Simulation summary

Within DFT (r2SCAN), O interstitial defect in the vicinity of the orthorhombic Hf0.5Zr0.5O2(100)/a-Al2O3 interface (0.6 Å into the orthorhombic Hf0.5Zr0.5O2 from interface 1, bonded to 1 Al + 1 Hf + 1 O + 1 Zr at charge +2, bonded to 1 Al + 1 Hf + 1 Zr at charge -2) (remark: one site in one model; shallow levels aren't counted; the defect moves or rebonds away from this site) is found to have a stable charge with the Fermi level at the VBM of orthorhombic Hf0.5Zr0.5O2 of 2 e and a stable charge with the Fermi level at the CBM of orthorhombic Hf0.5Zr0.5O2 of -2 e. substitutional S at the Σ5(210)[001] symmetric tilt grain boundary in fcc Cu (GB coverage of one S atom per 0.14 nm², uniaxial strain along the GB normal at 0 K with no lateral strain, 30-site bicrystal supercell, shortest dimension 3.6 Å, 12 Å between GBs, zero strain at the solute-free bicrystal length, positive in tension) was studied in DFT (PBEsol), where its normal stress (at 0% strain) equals -1.8 GPa, its normal stress (at 3% strain) equals 3.5 GPa, its normal stress (at 6% strain) equals 7.4 GPa and its normal stress (at 6.75% strain) equals 7.5 GPa. A complex of substitutional F on the O site and substitutional Ge on the Y site in cubic Y2O3 (charge 0, on the Y site with 6 O at 2.28 Å, atom: Ge with 3 O at 1.95 to 2.04 Å, part of the defect) was studied in DFT (r2SCAN), where its Bader charge of Ge (ground state) equals 1.29 e. Substitutional Ir on the Ti site in tetragonal SrTiO3 in I4/mcm, No. 140 (q = +2, S = 3/2, approximately C1 symmetry) was studied in DD-PBE0 on HSE06 geometries (remark: some of the distortion may be the host's own), where its net spin on all the Ir atoms equals 1.55 electrons, its net spin on all the O atoms equals 1.42 electrons, its net spin on all the Sr atoms equals 0.02 electrons and its net spin on all the Ti atoms equals 0.00 electrons. Intact adsorbed TiI4 on CoSi2(111) without adsorbates, its outer trilayer consisting of one Co plane between two Si planes (adsorbed at an areal density of 0.91/nm²) was studied in r²SCAN on r²SCAN+rVV10 geometries (remark: partly dissociated, with a bond stretched by over 18%; at best metastable, as a reacted form is lower), where its work function with the adsorbate equals 4.85 eV. Within ωB97M-V//ωB97X-D3(BJ), gaseous Co(CO)2(NO)(PH3) (name: dicarbonyl(nitrosyl)(phosphine)cobalt) (remark: spin-contaminated) is found to have a Co 3d share of the orbital emptied by vertical ionization of 40 %, a O 2p share of the orbital emptied by vertical ionization of 24 %, a N 2p share of the orbital emptied by vertical ionization of 23 %, a C 2p share of the orbital emptied by vertical ionization of 8 % and a root-mean-square radius of the orbital emptied by vertical ionization of 1.7 Å. An O atom (bonded to 4 In; 3.19 Å from the defect) at an O vacancy (charge 0; the missing O was bonded to 2 In and 2 Zn; nearest metals Zn at 1.6 Å, Zn at 1.7 Å, In at 2.0 Å, In at 2.3 Å and Ga at 3.3 Å) in amorphous oxide with a metal composition of In:Ga:Zn = 5:1:3 was studied in DFT (r2SCAN) (remark: such values missed their lab check; a learned potential made the glass; the structure isn't a minimum in HSE06), where its quadrupole coupling C_Q of ¹⁷O equals 2.64 MHz and its field-gradient asymmetry η equals 0.76. Within PBEsol ΔSCF on r²SCAN+rVV10 geometries, a C atom (in C2H6N; bonded to 3 H and N; one of 2 alike) of the adsorbed product of the step Sn(NMe2)4 → Sn(NMe2)3* + NMe2* on clean (100) surface of germanium with p(2×2) ordering of buckled dimers (adsorbed at an areal density of 0.78/nm²) (remark: its lab check passed, but had no case like this; the product may have lower forms) is found to have a core-level C 1s binding energy (from the vacuum level of the adsorbate-free surface, calibrated to one measured line) of 290.00 eV. Within ωB97M-V/SMD//B3LYP-D4, the second intermediate in the aqueous cleavage of the Hf-O bond of Hf(OH)3-OZr(OH)3 (a cluster model of doped or mixed HfO2) by HF2⁻ (3 further explicit waters, etchant at 1 mol/L, a path on which the metal first binds the new group; at this point: with the bond whole and a new group other than water on the metal) is found to have a Hf-O Wiberg bond order (bond to the leaving group) of 0.42. Within ωB97M-V//r²SCAN+rVV10, CF2 on an initially clean (110) surface of GaP (not dissociated, surface concentration 0.80E14 cm-2) (remark: the same calculation in r2SCAN+rVV10 missed its lab check; a bond of the surface opens) is found to have an adsorption energy (negative if bound) of -1.21 eV. Within PBEsol at r²SCAN's lattice, a complex of substitutional Mg on the In site and substitutional O on the P site in InP (indium phosphide) (q = 0, C3v) is found to have a bond length Mg-O (at the defect, 64-site cell, one k-point) of 2.106 Å. Al on Si's site next to a vacancy of O in ZrSiO4 in I41/amd (charge 0, spin 1/2, about Cs symmetry, nucleus: Zr with 8 O at 2.12 to 2.28 Å, 3.63 Å from the atom with the most spin) was studied in PBEsol on HSE06 geometries, where its quadrupole coupling eQVzz/h of ⁹¹Zr equals -25.6 MHz and its net spin on the atom (in its Voronoi cell) equals 0.009 electrons. Within DLPNO-CCSD(T)/CBS//B3LYP-D4 plus ωB97M-V/SMD solvation, Br2 + Zn(OH)(TeH)(H2O)2 → TeHBr + ZnBr(OH)(H2O)2 (in water) (1 mol dm⁻³ in pure water, undissociated forms, no explicit solvent) (remark: checked against only a few measurements) is found to have a Gibbs energy of reaction at 25 °C of -166.0 kJ/mol. An O atom (neighbours Ga at 1.86 Å (which has 4 O), Zn at 1.97 Å (4 O), Zn at 2.10 Å (4 O), In at 2.39 Å (6 O)) in amorphous oxide with a metal composition of In:Ga:Zn = 1:1:2 (quenched structure 7, no defects, broadening of 1 eV, energy axis shifted so the ZnO peak matches experiment) was studied in r²SCAN with half a core hole (remark: not checked against measurements; a learned potential made the glass), where its peak cross-section of the O K-edge absorption (1st of 2 peaks) equals 1.50 Mb and its peak cross-section of the O K-edge absorption (2nd of 2 peaks) equals 0.51 Mb. O_i migration in tetragonal Ti2CN in I41/amd, No. 141 (parallel to [001], the direction of highest diffusivity, at equilibrium O replaces one N and pushes it off its site) was studied in PBEsol + harmonic transition-state theory on rescaled r²SCAN geometries and vibrations (remark: not checked against measurements; the lowest interstitial has a host atom off its site, which may take a high barrier to reach; in the undisturbed crystal it would dissolve less, bind to vacancies much more strongly and perhaps move faster; most of the impurity would be trapped at vacancies, so a measured diffusivity would be lower; reaching this path from the most stable site may cost more), where its log10 of the diffusivity in m²/s (100 °C) equals -36.0, its log10 of the diffusivity in m²/s (400 °C) equals -23.3, its log10 of the diffusivity in m²/s (800 °C) equals -17.4, its activation energy of diffusion (Arrhenius slope at 400 °C) equals 2.11 eV and its log10 of the diffusion prefactor D0 in m²/s (400 °C) equals -7.5. Dissolved Y in Ti5Si3 in P63/mcm (rich limits set by the pure elements or spontaneous vacancies, ignoring other compounds) was studied in optB86b-vdW on r²SCAN geometries (remark: the same calculation in r2SCAN missed its lab check; this route is in doubt), where its equilibrium activation energy of diffusion by Ti vacancies, from its most stable site (Ti-rich) equals 5.52 eV and its equilibrium activation energy of diffusion by Ti vacancies, from its most stable site (Si-rich) equals 4.28 eV. gaseous SnMe3(NHtBu) (name: (tert-butylamido)trimethyltin) was studied in binary-encounter-Bethe (BEB) theory on Hartree-Fock orbitals with an ωB97M-V threshold (remark: this method missed its lab check), where its peak total electron-impact ionization cross section equals 25.7 Å². Within r²SCAN+rVV10//rev-vdW-DF2, CH3OH adsorbed on Ru(10-15) precovered with 1.8 (Cp) per nm² (1.69 nm² cell) (remark: the same calculation in rev-vdW-DF2 missed its lab check on clean surfaces; the clean surface's cell may differ in width) is found to have a change in adsorption energy from the clean surface (positive if weaker) of 0.27 eV. TiO2 in the rutile structure with Zn on 1 of the Ti sites and H on 2 of the interstitial sites in 16 formula units (lowest-energy arrangement found, stress-free relaxation, SG P-1, a ≤ b per the ideal rutile cell, single domain at 0 K with strain fixed) was studied in DFT (LDA) (remark: the same calculation in r2SCAN+rVV10 missed its lab check; the rutile cell can't hold a distortion that may lower it; functionals disagree over twofold along one direction; functionals disagree on whether it's polar; undoped rutile TiO2 comes out much too soft), where its mean static permittivity equals 138, its static permittivity along a equals 87.6, its static permittivity along b equals 113 and its static permittivity along c equals 212. CH4 on alpha-cristobalite SiO2(101) bearing 4.9 surface Cl per nm² (not dissociated, surface concentration 0.61E14 cm-2) was studied in r²SCAN+rVV10, where its shortest nonbonded distance from adsorbate C to surface Cl equals 3.53 Å and its largest change in C-H bond length on adsorption equals 0.001 Å. Within DD-PBE0 on HSE06 geometries, a complex of an Au substitutional and an In substitutional in Si (charge -1, spin 1/2, about Cs symmetry, nucleus: Si with 4 Si at 2.35 to 2.37 Å, 2.36 Å from the atom with the most spin, mean of 2 alike) is found to have a net spin on the atom (in its Voronoi cell) of 0.035 electrons. A primary O recoil in InGaZnO4 (indium gallium zinc oxide) (layered, Ga/Zn-ordered structure, axes b < a < c, bonded to 3 In and 1 Zn, 182-atom cell at 0 K, kicked along [-0.74 1 -0.52], 51° from pointing at a bonded neighbour, on a line that passes 0.7 Å from the Ga atom 3.8 Å ahead) was studied in r²SCAN molecular dynamics (remark: this method missed its lab check in oxides; may be off, as a trajectory didn't conserve energy well; may depend on the k-points and the cell's size; from the kinematics of one head-on collision with a free atom), where its minimum Xe ion energy to give the threshold recoil (for any lasting damage) equals 42.3 eV and its minimum electron energy to give the threshold recoil (for any lasting damage) equals 108 keV. a bilayer of H-MoSeTe (Te-Mo-Se from the bottom) on H-MoSeTe (Se-Mo-Te from the bottom) in AbA BaB stacking (stacking listed bottom to top, anions in uppercase) was studied in rev-vdW-DF2 (remark: not checked against measurements; sensitive to the choice of valence shells), where its interlayer spacing between the facing atomic planes equals 3.457 Å. the vapor-phase oxidative addition (OA) step MoBr4 + H2O → MoH(OH)Br4 was studied in transition-state theory with Eckart tunneling on ωB97M-V//ωB97X-D3(BJ) (remark: this method missed its lab check on rates; a lower saddle may exist; needs a change of spin, so may be far slower; another path, which needs no crossing of spins, may set the rate; may be far slower at low pressure), where its log10 of the rate constant in cm³ molecule⁻¹ s⁻¹ (100 °C, singlet path, high-pressure limit) equals -44.2, its log10 of the rate constant in cm³ molecule⁻¹ s⁻¹ (200 °C, singlet path, high-pressure limit) equals -37.7, its log10 of the rate constant in cm³ molecule⁻¹ s⁻¹ (300 °C, singlet path, high-pressure limit) equals -33.4 and its log10 of the rate constant in cm³ molecule⁻¹ s⁻¹ (400 °C, singlet path, high-pressure limit) equals -30.3.